Calculated properties

## alpha-Al2O3 (#167), zinc–vacancy complex (Zn_Al–V_Al)
HSE06 results
remark: Zn_Al–v_Al can rearrange into a lower defect; another spin is within 0.1 eV
μ_spin(q = -1): 3 μ_B

## 4H-SiC, boron–magnesium complex (B_C–Mg_Si)
HSE06 results
remark: B_C–Mg_Si can rearrange into a lower defect
μ_spin(q = -1): 0 μ_B
μ_spin(q = -2): 1 μ_B
μ_spin(q = -3): 0 μ_B

## rhombohedral perovskite LaAlO3, nitrogen–nitrogen complex (N_O–N_O)
HSE06 results
μ_spin(q = +4): 0 μ_B
μ_spin(q = +3): 1 μ_B
μ_spin(q = +2): 2 μ_B
μ_spin(q = +1): 1 μ_B
μ_spin(q = 0): 0 μ_B
μ_spin(q = -2): 0 μ_B

## HfO2 (#29), aluminum–vacancy complex (Al_Hf–V_O)
HSE06 results
μ_spin(q = +2): 1 μ_B
μ_spin(q = +1): 0 μ_B
μ_spin(q = 0): 1 μ_B
μ_spin(q = -1): 0 μ_B
μ_spin(q = -3): 0 μ_B

## wurtzite ZnO (P63mc), F on O's site next to S on O's site
HSE06 results
μ_spin(q = +1): 0 μ_B

## HfZrO4 (#7), strontium–tungsten complex (Sr_Hf–W_Hf), an ordered alloy
HSE06 results
remark: the host may rearrange around Sr_Hf–W_Hf(+2)
μ_spin(q = +2): 0 μ_B

## monoclinic ZrO2 (P21/c), Mg on Zr's site next to Nb on Zr's site
HSE06 results
μ_spin(q = -1): 0 μ_B
μ_spin(q = -2): 1 μ_B
μ_spin(q = -3): 2 μ_B

## diamond-cubic Ge (Fd-3m), In on Ge's site next to N on Ge's site
HSE06 results
μ_spin(q = 0): 0 μ_B
μ_spin(q = -1): 1 μ_B

## wurtzite GaN (P63mc), Al on Ga's site next to F on N's site
HSE06 results
μ_spin(q = +2): 0 μ_B
μ_spin(q = 0): 0 μ_B

## beta-Ga2O3, aluminum–nitrogen complex (Al_Ga–N_O)
HSE06 results
remark: Al_Ga–N_O(+4) has rearranged away from the named sites; the host may rearrange around Al_Ga–N_O(+4)
μ_spin(q = +4): 1 μ_B

## wurtzite AlN (P63mc), Ga on Al's site next to interstitial H
HSE06 results
μ_spin(q = +1): 0 μ_B
μ_spin(q = -1): 0 μ_B

## alpha-quartz SiO2 (P3221), Al on Si's site next to Sn on Si's site
HSE06 results
μ_spin(q = 0): 1 μ_B

## beta-Si3N4, germanium–magnesium complex (Ge_Si–Mg_Si)
HSE06 results
remark: Ge_Si–Mg_Si(-2) is lower with its parts further apart
μ_spin(q = -2): 0 μ_B

## sinoite (Si2N2O), silicon-site vacancy (V_Si)
HSE06 results
remark: the host may rearrange around v_Si(-2); v_Si can rearrange into a lower defect
μ_spin(q = -2): 0 μ_B

## zinc-blende ZnSe (#216), chlorine–hydrogen complex (Cl_Se–H_i)
HSE06 results
remark: Cl_Se–H_i(+2) is lower with its parts further apart
μ_spin(q = +2): 0 μ_B

## InGaZnO4 (#10), hafnium–vacancy complex (Hf_In–V_Zn), an ordered alloy
HSE06 results
remark: the host may rearrange around Hf_In–v_Zn(+1)
μ_spin(q = +1): 0 μ_B

## cubic Y2O3, oxygen–oxygen complex (O_i–O_i)
HSE06 results
remark: O_i–O_i(-4) is lower with its parts further apart
μ_spin(q = -4): 0 μ_B

## zinc-blende InP (F-43m), Be on In's site
HSE06 results
μ_spin(q = -1): 0 μ_B

## rock-salt MgO, nitrogen–sodium complex (N_O–Na_Mg)
HSE06 results
remark: N_O–Na_Mg(+4) may not be converged
μ_spin(q = +4): 0 μ_B

## diamond cubic Si (#227), zinc–hydrogen complex (Zn_Si–H_i)
HSE06 results
μ_spin(q = 0): 1 μ_B
μ_spin(q = -1): 0 μ_B

## bixbyite In2O3 (Ia-3), Ti on In's site next to a vacancy of In
HSE06 results
μ_spin(q = -2): 0 μ_B

## HfSiO4 (#141), phosphorus–yttrium complex (P_Si–Y_Hf)
HSE06 results
μ_spin(q = +1): 1 μ_B
μ_spin(q = 0): 0 μ_B
μ_spin(q = -2): 0 μ_B

## h-BN (#194), carbon–magnesium complex (C_N–Mg_B)
HSE06 results
remark: C_N–Mg_B(-1) has rearranged away from the named sites
μ_spin(q = -1): 1 μ_B

## zinc-blende ZnTe, phosphorus–vacancy complex (P_Te–V_Zn)
HSE06 results
remark: P_Te–v_Zn can rearrange into a lower defect
μ_spin(q = -1): 0 μ_B
μ_spin(q = -2): 1 μ_B
μ_spin(q = -3): 0 μ_B

## zinc-blende SiGe (#216), gallium at the silicon position (Ga_Si), an ordered alloy
HSE06 results
μ_spin(q = -1): 0 μ_B